Calculated properties

Crystal & Space group & System & Method & Remark & Result \\
\hline
tetragonal Al₄NiRh₅ & P4/mmm & - & r²SCAN & - & net magnetic moment 0.18 μB/atom \\
orthorhombic Mo₂As₂P & Imm2 & - & HSE06 & - & density of states within about 0.4 eV of the Fermi level 0.197 states/eV per atom \\
hexagonal Cu₃Co₂Zr₃ & P-62m & (10-10) surface, 17.0 Å thick film & PBEsol & - & work function 3.80 eV \\
triclinic RuOsZr₈ & P-1 & - & PET-OMAD-S (machine-learned potential) & - & shear modulus (Hill average) 42.46 GPa; Young's modulus (Hill average) 112.1 GPa; highest zone-centre vibration of the computed cell 209.8 cm⁻¹; energy of mixing from Zr4Ru and Zr4Os in the I4/m structure -0.652 meV/atom; Poisson's ratio (Hill average) 0.320; longitudinal speed of sound in a polycrystal 4.348 km/s \\
orthorhombic ordered ZrRhIn₀.₂₅Ga₀.₇₅ & Imm2 & - & LDA & doubtful: it includes the strain energy of another functional's geometry & energy of mixing from ZrRhGa and ZrRhIn in the P-6m2 structure 8.220 meV/atom \\
trigonal ordered Sr₀.₅Ca₀.₅AgAs & P-3m1 & (11-20) surface, 8.9 Å thick film & r²SCAN & - & mean distance to the nearest neighbour 2.763 Å; distance between the film's outermost nuclei 6.893 Å; shortest distance between two atoms 2.596 Å \\
Zr3Co2PdAl3 & P-62m & - & PBEsol & without LO-TO splitting & highest zone-center phonon frequency 361 cm-1 \\
monoclinic ordered In₀.₆Ga₀.₄As & C2 & - & PBEsol & - & bulk modulus 60 GPa \\
LiUN2 & I41/amd & (001) surface, 11.0 Å film & TASK & - & work function 1.11 eV \\
θ-TaN & P-6m2 & Mo substituting for Ta, 1 in 18 & r2SCAN+SOC & doubtful: it includes the strain energy of another functional's geometry & substitution energy 1.70 eV \\
Bi2STeI2 & - & neutral S-on-Te antisite in a sheet, 36-atom cell & PBEsol & doubtful & electron affinity 4.67 eV \\
triclinic Ag₃Br₂Cl₂ & P-1 & Br-site I, 1-in-10 replacement & HSE06 & - & density of states within about 0.4 eV of the Fermi level 0.252 states/eV per atom \\